* BaRh<sub>4</sub>As<sub>12</sub> (No. 204): r2SCAN ΔH<sub>f</sub> -0.57 eV atom⁻¹
* Li<sub>2</sub>Ag<sub>3</sub>PuO<sub>6</sub> (No. 12): r2SCAN ΔH<sub>f</sub> -1.56 eV atom⁻¹
* YAuGa3 (I-4m2): r2SCAN ΔH<sub>f</sub> -0.60 eV atom⁻¹
* TaAu3 (Pmmn): r2SCAN ΔH<sub>f</sub> -0.01 eV atom⁻¹
* RbLiNp<sub>2</sub>Se<sub>4</sub> (No. 63): r2SCAN+rVV10 ΔH<sub>f</sub> -1.75 eV atom⁻¹
* LaYSbO<sub>2</sub> (No. 107): r2SCAN ΔH<sub>f</sub> -2.94 eV atom⁻¹
* ZnP<sub>2</sub>S<sub>6</sub> (No. 15): r2SCAN ΔH<sub>f</sub> -0.35 eV atom⁻¹
* Cr<sub>2</sub>BeB<sub>2</sub> (No. 127): r2SCAN ΔH<sub>f</sub> -0.36 eV atom⁻¹
* SrRhCuH<sub>6</sub> (No. 149): r2SCAN ΔH<sub>f</sub> -0.35 eV atom⁻¹
* GeSi<sub>2</sub>P<sub>4</sub> (No. 111): r2SCAN ΔH<sub>f</sub> -0.08 eV atom⁻¹
* Cs<sub>2</sub>KCu<sub>2</sub>F<sub>7</sub> (No. 139): r2SCAN ΔH<sub>f</sub> -2.44 eV atom⁻¹
* YScMg<sub>2</sub>Ag<sub>4</sub> (No. 166): r2SCAN ΔH<sub>f</sub> -0.27 eV atom⁻¹
* AlPSe (P21/m): r2SCAN+rVV10 ΔH<sub>f</sub> -0.58 eV atom⁻¹
* ScMgZr<sub>2</sub> (No. 123): r2SCAN ΔH<sub>f</sub> 0.06 eV atom⁻¹
* Rb<sub>4</sub>AgPu<sub>3</sub>O<sub>12</sub> (No. 229): r2SCAN ΔH<sub>f</sub> -2.33 eV atom⁻¹
* Y<sub>4</sub>PdTeSe<sub>2</sub> (No. 10): r2SCAN+rVV10 ΔH<sub>f</sub> -1.59 eV atom⁻¹
* CsTlTiBr<sub>6</sub> (No. 149): r2SCAN+rVV10 ΔH<sub>f</sub> -1.38 eV atom⁻¹
* TaFe<sub>2</sub>Rh (No. 123): r2SCAN ΔH<sub>f</sub> -0.16 eV atom⁻¹
* Co<sub>4</sub>ZnGe<sub>2</sub> (No. 166): r2SCAN ΔH<sub>f</sub> 0.10 eV atom⁻¹
* C12H8CdN2O5 (P-1): r2SCAN+rVV10 ΔH<sub>f</sub> -0.41 eV atom⁻¹
* HfTaCr (No. 74): r2SCAN ΔH<sub>f</sub> 0.06 eV atom⁻¹
* Cs2LiAsS4 (Cmc21): r2SCAN+rVV10 ΔH<sub>f</sub> -1.06 eV atom⁻¹
* C<sub>30</sub>H<sub>40</sub>CoN<sub>6</sub> (No. 2): r2SCAN+rVV10 ΔH<sub>f</sub> -0.08 eV atom⁻¹
* Mn2PuO6 (Pnnm): r2SCAN+U ΔH<sub>f</sub> -2.19 eV atom⁻¹